Simulation summary

Calculations on FeGa4MnO8 (F-43m) (uniaxial [110] strain of -3.6%) with DFT-PBEsol (remark: not the ground state) yield a volume of 10.5 Å³ per atom.

With optB88-vdW, we obtain for Y3InC (Pm-3m) (+2.4% biaxial strain in the (110) plane) a volume of 24.4 Å³ per atom.

Calculations on Cl8Li6Mg (Fm-3m) (-1.5% (110) biaxial strain) with DFT (LDA) yield a density of 2.378 g/cm³, a mean distance to the nearest neighbour of 2.451 Å, a shortest distance from Mg to its first shell of neighbours of 2.439 Å, a longest distance from Mg to its first shell of neighbours of 2.447 Å and a strain normal to the (110) plane of 0.963 %.

With rSCAN, we obtain for Hf3O8Zr (Pmm2) (+1.6% (100) biaxial strain) (remark: doubtful) a hole mass (harmonic mean over directions) of 1.237 m_e.

With SevenNet-l3i5 (machine-learned potential), we obtain for BaS6SrV2 (P-6m2) (remark: without LO-TO splitting) a highest zone-center phonon frequency of 345 cm⁻¹.

Calculations on As3In4N (P-43m) with DFT-PBE yield a density of states within about 0.2 eV of the Fermi level of 0.100 states/eV per atom.

Calculations on AlAsGa3Sb3 (Amm2) with MACE-MPA-0 (machine-learned potential) yield a bulk modulus of 51 GPa.

Calculations on SSe3W2 (P-3m1) with PBE+D3(BJ) yield a volume of 19.2 Å³ per atom.

Calculations on Ge5SiSn2 (P3m1) (uniaxial [0001] strain of +0.75%) with PET-OMat-S (machine-learned potential) yield a volume of 26.7 Å³ per atom.

With GLLB-SC, we obtain for Ruddlesden-Popper Sr2ZrO4 (I4/mmm) (-2.4% uniaxial strain along [001], other dimensions held) (remark: doubtful) a hole mass (harmonic mean over directions) of 1.706 m_e.

With DFT-PBE, we obtain for CoNiSe2 (P-3m1) a density of states within about 0.2 eV of the Fermi level of 0.838 states/eV per atom and a mean Fermi velocity of 3.306 10⁵ m/s.

Calculations on a two-dimensional crystal of Bi2CdTe4 with DFT (r2SCAN) yield an electron affinity of 4.38 eV.

With HSE06@PBE, we obtain for Al4As3P (Pmm2) a calculated smallest direct gap of 2.073 eV.

Calculations on Cl2Ga (Pnna) with DFT-PBE yield a calculated smallest direct gap of 3.558 eV.

With rev-vdW-DF2, we obtain for a two-dimensional crystal of SeTeW (+2.25% uniaxial strain along the shortest lattice vector) (remark: without LO-TO splitting) a highest zone-center phonon frequency of 271 cm⁻¹.

With PET-OMat-S (machine-learned potential), we obtain for Cd3STe2 (P3m1) a volume of 32.8 Å³ per atom.

Calculations on GeSi (R3m) with revTPSS (remark: doubtful: it includes the strain energy of another functional's geometry) yield a formation energy of 0.03 eV per atom.

With DFT-PBE, we obtain for O5TaV (I4mm) (in the unit cell of TaNbO5) (remark: doubtful: the gap is so narrow that the bands may be crossed or inverted) a calculated band gap of 0.08 eV.

With PET-OMAD-S (machine-learned potential), we obtain for YScAl2N4 (Pmm2) (-1.5% biaxial strain in the (100) plane) a volume of 10.4 Å³ per atom.

Calculations on CCr3N3Ta (P3m1) (uniaxial ε_[0001] = +1.6%, ε⊥ = 0) with DFT-PBEsol yield a mean distance to the nearest neighbour of 2.049 Å, a shortest distance from N to its first shell of neighbours of 2.023 Å and a longest distance from N to its first shell of neighbours of 2.203 Å.

With DFT (r2SCAN), we obtain for Cd3Hg3Mg2S8 (P222) a volume of 24.9 Å³ per atom.

Calculations on corundum-type Ga2O3 with BLYP (remark: doubtful: it includes the strain energy of another functional's geometry) yield an energy relative to the C2/m structure of 56.30 meV/atom.

Calculations on Al2AsP (P3m1) (+1.5% (0001) biaxial strain, out-of-plane dimension fixed) with HSE06@PBE yield a calculated smallest direct gap of 2.811 eV.

With DFT (LDA), we obtain for Al4MoW (F222) a density of states within about 0.2 eV of the Fermi level of 0.459 states/eV per atom.